Simulation summary

When orthorhombic ZrSi (010)/tetragonal LaCuOS (101) is calculated with r2SCAN+rVV10 (remark: this method failed a lab check: work of separation), the work of interfacial separation is 1.08 J/m². We ran r2SCAN+rVV10 on 1L-WSi$_{2}$N$_{4}$ in contact with Al (111) and found that its ideal work of separation (unrelaxed) is 0.323 J/m², its interface distance d is 3.526 Å, its contact work function is 4.131 eV and its E$_{vac}$(with sheet) − E$_{vac}$(without sheet) is -0.473 eV. We ran r2SCAN+rVV10 on orthorhombic Cr$_{3}$C$_{2}$ (001)/triclinic HfZrO$_{4}$ (101) [baddeleyite (-101)] and found that its minimum distance across the interface d$_{min}$ is 1.86 Å and its interfacial dipole energy is 1.45 eV. We ran r2SCAN+rVV10 on Pnma NiSi(001) on Pm-3m SrTiO3(100) and found that its minimum distance across the interface d$_{min}$ is 1.70 Å and its interfacial dipole energy is 0.40 eV.